First-principles data

r2SCAN+rVV10 gives Rb3LaCe2Te6 (C2/m) an electrons per atom (filled shells, Rb 4p) of 6.0, a band centre from the valence band top (filled shells, Rb 4p) of -11.52 eV, an electrons per atom (filled shells, La 5d) of 1.8, an electrons per atom (filled shells, La 4f) of 0.2, a band centre from the valence band top (filled shells, La 4f) of -1.47 eV and an electrons per atom (filled shells, Ce 5d) of 1.8.

r²SCAN predicts that Cu2GdCeO2Te2 (#99) has an electrons per atom (filled shells, Ce 5d) of 1.3, a band centre from the valence band top (filled shells, Ce 5d) of -4.92 eV, an electrons per atom (filled shells, Ce 4f) of 1.2, a band centre from the valence band top (filled shells, Ce 4f) of -0.44 eV, an electrons per atom (filled shells, Gd 5d) of 1.3 and a band centre from the valence band top (filled shells, Gd 5d) of -4.94 eV.

r²SCAN predicts that La4Pd2In5 (P2/m) has an electrons per atom (filled shells, In 5s) of 1.2, a band centre from the Fermi level (filled shells, In 5s) of -5.30 eV, an electrons per atom (filled shells, In 5p) of 2.0 and a band centre from the Fermi level (filled shells, In 5p) of -1.94 eV.

r2SCAN+rVV10 predicts that InZnYSe3 (#62) has an electrons per atom (filled shells, Y 4d) of 1.9, an electrons per atom (filled shells, Zn 3d) of 10, a band centre from the valence band top (filled shells, Zn 3d) of -7.24 eV, an electrons per atom (filled shells, In 5s) of 1.9, a band centre from the valence band top (filled shells, In 5s) of -3.06 eV and an electrons per atom (filled shells, In 5p) of 0.9.

r2SCAN+rVV10 gives NiGa2Te4 (P1) an electrons per atom (filled shells, Ni 3d) of 8.7, a band centre from the Fermi level (filled shells, Ni 3d) of -2.58 eV, an electrons per atom (filled shells, Ga 4s) of 1.2, a band centre from the Fermi level (filled shells, Ga 4s) of -7.25 eV, an electrons per atom (filled shells, Ga 4p) of 1.9 and an electrons per atom (filled shells, Te 5s) of 1.7.

r²SCAN predicts that Y3Mg3PdZn2 (P-62m) has an electrons per atom (filled shells, Y 4d) of 2.4, a band centre from the Fermi level (filled shells, Y 4d) of -1.43 eV, an electrons per atom (filled shells, Pd 4d) of 9.5, a band centre from the Fermi level (filled shells, Pd 4d) of -3.22 eV, an electrons per atom (filled shells, Zn 3d) of 9.9 and a band centre from the Fermi level (filled shells, Zn 3d) of -7.11 eV.

r²SCAN gives Rh3PdPt12 (P4/mmm) an electrons per atom (filled shells, Rh 4d) of 8.2, a band centre from the Fermi level (filled shells, Rh 4d) of -2.67 eV, an electrons per atom (filled shells, Pd 4d) of 9.2, a band centre from the Fermi level (filled shells, Pd 4d) of -2.87 eV, an electrons per atom (filled shells, Pt 5d) of 8.9 and a band centre from the Fermi level (filled shells, Pt 5d) of -3.54 eV.

r²SCAN gives IrNi9Fe2 (#123) an electrons per atom (filled shells, Fe 3d) of 6.6, a band centre from the Fermi level (filled shells, Fe 3d) of -3.78 eV, an electrons per atom (filled shells, Ni 3d) of 8.8, a band centre from the Fermi level (filled shells, Ni 3d) of -2.50 eV, an electrons per atom (filled shells, Ir 5d) of 8.1 and a band centre from the Fermi level (filled shells, Ir 5d) of -3.56 eV.

r²SCAN gives InNb2B (#194) an electrons per atom (filled shells, Nb 4d) of 4.1, a band centre from the Fermi level (filled shells, Nb 4d) of -2.39 eV, an electrons per atom (filled shells, In 5s) of 1.1, a band centre from the Fermi level (filled shells, In 5s) of -5.43 eV, an electrons per atom (filled shells, In 5p) of 2.1 and a band centre from the Fermi level (filled shells, In 5p) of -2.74 eV.

r2SCAN+rVV10 predicts that AuY3Te2 (#70) has an electrons per atom (filled shells, Y 4d) of 2.1, a band centre from the Fermi level (filled shells, Y 4d) of -2.68 eV, an electrons per atom (filled shells, Au 5d) of 9.5, a band centre from the Fermi level (filled shells, Au 5d) of -5.28 eV, an electrons per atom (filled shells, Te 5s) of 1.6 and a band centre from the Fermi level (filled shells, Te 5s) of -12.33 eV.

r2SCAN+U+rVV10 predicts that K3Mo2Br9 (P63/m) has an electrons per atom (filled shells, K 3p) of 6.0, a band centre from the valence band top (filled shells, K 3p) of -12.46 eV, an electrons per atom (filled shells, Mo 4d) of 4.7, a band centre from the valence band top (filled shells, Mo 4d) of -2.55 eV, an electrons per atom (filled shells, Br 4p) of 5.5 and a band centre from the valence band top (filled shells, Br 4p) of -1.82 eV.

r2SCAN+U predicts that Mn3Sr4O10 (#64) has an electrons per atom (filled shells, Mn 3d) of 4.8, a band centre from the valence band top (filled shells, Mn 3d) of -3.70 eV, an electrons per atom (filled shells, O 2p) of 5.1 and a band centre from the valence band top (filled shells, O 2p) of -2.21 eV.